Task: estimate the PBE+D3(BJ) result for N substituting for O (site 1 of 3) in InAlO3 [R3m] (8.33% N).
Answer: net spin moment of the cell 1 μB and largest spin moment on one atom 0.385 μB

Q: What does GGA-PBE give for Ga on the Si site in wurtzite SiC (1 in 18) (remark: doubtful)?
A: The net spin moment of the cell is 0.244 μB and the largest spin moment on one atom is 0.013 μB.

Q: What does GGA-PBE give for a neutral interstitial H atom in cubic RbMnF3 (30-atom cell)?
A: The net spin moment of the cell is 1 μB and the largest spin moment on one atom is 3.974 μB.

Q: What does PBE+D3 give for N on the O site (site 3 of 3) in low-temperature Li3AsO4 (1 in 16)?
A: The net spin moment of the cell is 1 μB and the largest spin moment on one atom is 0.918 μB.

Task: estimate the GGA-PBEsol result for Zn on the Na site in NaBiSSe [R3m] (1 in 7) (remark: doubtful: the moment doesn't fit the electron count, so bands are partly filled on this k-mesh).
Answer: net spin moment of the cell 0.768 μB and largest spin moment on one atom 0.102 μB

Q: What does r2SCAN+D3(BJ) give for As on the S site in wurtzite CdS (1 in 24) (remark: doubtful)?
A: The net spin moment of the cell is 0.999 μB.

Q: What does GGA-PBEsol give for Ti on the Sc site in ScBiO3 [R3c] (1 in 6) (remark: doubtful: the moment doesn't fit the electron count, so bands are partly filled on this k-mesh)?
A: The net spin moment of the cell is 0.813 μB and the largest spin moment on one atom is 0.445 μB.

Q: What does GGA-PBEsol give for a neutral vacant In site (site 5 of 7) in In7GaN8 [P3m1] (48-atom cell)?
A: The net spin moment of the cell is 3.016 μB and the largest spin moment on one atom is 0.488 μB.

Q: What does r²SCAN give for Sb on the Zn site (site 2 of 2) in CdZnTe2 [P1] (1 in 8)?
A: The net spin moment of the cell is 1 μB and the largest spin moment on one atom is 0.326 μB.

Task: estimate the PBE+D3 result for Ga on the Zn site in MgZnCl4 [C2/m] (25% Ga).
Answer: net spin moment of the cell 1 μB and largest spin moment on one atom 0.339 μB

Task: estimate the PBE+D4 result for a neutral vacant Ga site (site 1 of 2) in In2Ga2S3Se [P3m1] (under +1.5% of biaxial strain in the (0001) plane, 32-atom cell) (remark: doubtful).
Answer: net spin moment of the cell 0.244 μB and largest spin moment on one atom 0.030 μB

Q: What does r²SCAN give for Bi substituting for Ti in MnTiO3 [R3c] (1 in 8)?
A: The net spin moment of the cell is 1 μB and the largest spin moment on one atom is 4.387 μB.